## alpha-cristobalite-like CO2 (P41212)
HSE06@PBE results
theoretical band gap: 9.02 eV

## ordered NiCd$_{0.5}$Zn$_{0.5}$O$_{2}$ (No. 8)
PBE results
remark: not the ground state
density: 5.906 g/cm³
mean distance to the nearest neighbour: 1.994 Å
lattice constant a: 11.28 Å
lattice constant b: 3.300 Å
lattice constant c: 6.550 Å
β of the conventional cell: 124.1 °

## ordered W$_{0.25}$Mo$_{0.75}$S$_{2}$ (No. 8)
PBE+D3(BJ) results
formation energy: -1.00 eV per atom

## As$_{2}$Ca$_{4}$Se (No. 187)
HSE03 results
theoretical smallest direct gap: 0.679 eV

## Ti2CN (P4/mmm), on the lattice of Zr2CN
PBE results
mean distance to the nearest neighbour: 2.327 Å
mean distance from the Ti site to its 6 nearest neighbours: 2.327 Å

## Al$_{3}$Ga$_{2}$InN$_{6}$ (No. 156), under biaxial strain of -1.6% in the (11$\bar{2}$0) plane
MACE-MPA-0 (machine-learned potential) results
volume: 11.6 Å³ per atom

## Al$_{3}$NiPtRh (No. 156)
LAK results
density of states within about 0.2 eV of the Fermi level: 0.515 states/eV per atom

## Cs2NaAlCl6 (#225), ε_biax = -2% in the (001) plane
PBEsol results
mean electron effective mass: 0.43 electron masses

## Mg$_{4}$O$_{7}$Zn$_{3}$ (No. 166)
SevenNet-l3i5 (machine-learned potential) results
volume: 9.9 Å³ per atom

## Nb$_{2}$S$_{5}$ (No. 139)
PBE results
remark: doubtful: it includes the strain energy of another functional's geometry
formation energy: -0.56 eV per atom

## Na2PtH4 (I4/mmm), +1.5% biaxial strain in the (100) plane
PBEsol results
energy relative to the unstrained cell: 0.810 meV/atom
mean in-plane stress, positive in tension: 0.820 GPa

## Sr2IrNiO6 (I4/m), at 16 GPa
optB88-vdW results
theoretical band gap: 0.00 eV